compound, symmetry, method, result
8H-ZnS, -, r²SCAN, elastic tensor component C11 130 GPa; elastic tensor component C12 60.1 GPa; elastic tensor component C13 45.3 GPa; elastic tensor component C33 147 GPa; elastic tensor component C44 30.7 GPa
GaMoO4, I41md, r²SCAN+U and HSE06, elastic tensor component C11 410 GPa; elastic tensor component C12 81.8 GPa; elastic tensor component C13 162 GPa; elastic tensor component C33 362 GPa; elastic tensor component C44 118 GPa; elastic tensor component C66 59.1 GPa
Ba2Ca2BiPO, I4mm, r²SCAN+rVV10 and r²SCAN, elastic tensor component C11 93.1 GPa; elastic tensor component C12 34.2 GPa; elastic tensor component C13 23.1 GPa; elastic tensor component C33 76.8 GPa; elastic tensor component C44 22.5 GPa; elastic tensor component C66 53.9 GPa
Y5Mo2O12, Pmn21, r²SCAN+U and HSE06, elastic tensor component C44 56.6 GPa; elastic tensor component C55 67.3 GPa; elastic tensor component C66 80.9 GPa
Na4MgGe2Se6, C2, r²SCAN, elastic tensor component C46 2.5 GPa
stillwellite-type PrGeBO5, P31, r²SCAN, elastic tensor component C11 233 GPa; elastic tensor component C12 96.3 GPa; elastic tensor component C13 99.2 GPa; elastic tensor component C33 288 GPa; elastic tensor component C44 68.2 GPa; elastic tensor component C14 -6.2 GPa
BaAu2F8, I-4, r²SCAN, elastic tensor component C11 37.5 GPa; elastic tensor component C12 21.5 GPa; elastic tensor component C13 18.8 GPa; elastic tensor component C33 24.9 GPa; elastic tensor component C44 8.9 GPa; elastic tensor component C66 11.6 GPa
Mg2AlVO6, R3, r²SCAN, elastic tensor component C15 4.2 GPa
MgCd2Se2S, Cmc21, r²SCAN+rVV10 and r²SCAN, elastic tensor component C11 78.4 GPa; elastic tensor component C12 48.2 GPa; elastic tensor component C13 41.2 GPa; elastic tensor component C22 77.1 GPa; elastic tensor component C23 40.9 GPa; elastic tensor component C33 86.2 GPa
CuIn5Te8, P-42m, r²SCAN+rVV10 and r²SCAN, elastic tensor component C11 43.4 GPa; elastic tensor component C12 25.0 GPa; elastic tensor component C13 24.2 GPa; elastic tensor component C33 45.0 GPa; elastic tensor component C44 22.1 GPa; elastic tensor component C66 23.8 GPa
Ge(BF4)2, C2, r²SCAN+rVV10 and r²SCAN, elastic tensor component C11 56.8 GPa; elastic tensor component C12 11.4 GPa; elastic tensor component C13 27.5 GPa; elastic tensor component C22 43.9 GPa; elastic tensor component C23 10.7 GPa; elastic tensor component C33 45.2 GPa
Rb2S5, P212121, r²SCAN+rVV10 and r²SCAN, elastic tensor component C11 27.9 GPa; elastic tensor component C12 10.0 GPa; elastic tensor component C13 9.8 GPa; elastic tensor component C22 36.4 GPa; elastic tensor component C23 9.2 GPa; elastic tensor component C33 26.1 GPa